Formula; Symmetry; System; Theory; Remark; Result; experiment
KNa2VO4; I-42m; (100) surface, 8.6 Å film; DFT-PBEsol; -; surface energy 0.5 J m⁻²; -
La₂Rh₂In; P4/mbm; (100) slab, 3.8 Å thick; DFT-r2SCAN; doubtful; work function 2.3 eV; -
CoNi2Cu2Al5; P4mm; -; DFT-HSE06; -; total magnetic moment per atom 0.1 μB/atom; -
CaTi₂Ir₃; P4/mmm; (101) slab, 8.7 Å thick; DFT-r2SCAN; -; theoretical energy band gap 0.0 eV; -
Pd₂AuZn; P4/mmm; Cu_Au, on 1 of 8 sublattice sites; r²SCAN+SOC; -; ΔE_sub 0.2 eV; -
ZrTiN2; P-3m1; neutral Ti-on-Zr antisite, 32-atom cell, from the pure elements; MACE-MPA-0 (machine-learned potential); -; formation enthalpy -0.1 eV; -
L12 Fe₃Ga; Pm3̄m; -; DFT-r2SCAN; -; "D(E) averaged from about 0.4 eV below to about 0.4 eV above EF 0.461 states/eV per atom; spin polarisation of the electronic states near the Fermi level -45.47 %; polycrystalline shear modulus in the Voigt-Reuss-Hill approximation 57.53 GPa; polycrystalline Young's modulus (Hill) 155.3 GPa; elastic stiffness c11 192.1 GPa; elastic stiffness c12 162.3 GPa"; -
Z-phase NbCrN; -; (110) slab, 10.6 Å thick; DFT-HSE06; -; D(E) averaged from about 0.2 eV below to about 0.2 eV above EF 0.278 states/eV per atom; -
spinel GeCu₂O₄; I4₁/amd; Ga_Ge, on 1 of 4 sublattice sites; DFT-r2SCAN; doubtful: two programs disagree under PBEsol; c-axis lattice parameter 9.831 Å; -
ordered Ta₀.₃₇₅Nb₀.₆₂₅; P4/mmm; (110) slab, 4.6 Å thick; DFT-PBEsol; -; D(E) averaged from about 0.2 eV below to about 0.2 eV above EF 1.075 states/eV per atom; -
TiSn₂S₂Te₂Se₂; C2/m; -; DFT (LDA); doubtful: it includes the strain energy of another functional's geometry; E_mix (ref. TiSn₂S₂Se₄ and TiSn₂S₂Te₄, both C2/m) 6.584 meV atom⁻¹; -
ordered Sn₀.₂₅Si₀.₇₅; Imm2; (010) slab, 6.6 Å film with H-terminated surfaces; N12-SX; -; IP 4.7 eV; -
ScZrInGa; P4mm; (110) slab, 6.5 Å thick; TASK; doubtful; D(E) averaged from about 0.2 eV below to about 0.2 eV above EF 0.733 states/eV per atom; -
ScPd₂Ga; P6₃/mmc; (101̄0) slab, 3.7 Å thick; r²SCAN+SOC; doubtful: it includes the strain energy of another functional's geometry; surface energy 1.8 J m⁻²; -
AgNCO; P2₁/m; Pb_Ag, on 1 of 8 sublattice sites; HISS; -; "theoretical width of the largest electronic gap close to EF 2.085 eV; theoretical energy gap between occupied and unoccupied states 1.231 eV; net spin magnetic moment per cell 1 μ_B; largest local spin magnetic moment μ_spin 0.205 μ_B"; -
kyanite (Al₂SiO₅); P1̄; Mg_Al (site 2 of 4), on 1 of 8 sublattice sites; PBE0; doubtful: the moment doesn't fit the electron count, so bands are partly filled on this k-mesh; "theoretical width of the largest electronic gap close to EF 7.297 eV; theoretical energy gap between occupied and unoccupied states 0.000 eV; net spin magnetic moment per cell 0.500 μ_B; largest local spin magnetic moment μ_spin 0.145 μ_B"; undoped Al2SiO5 (kyanite, P-1): band gap 9.4 eV (300 K, normal-incidence specular reflectance)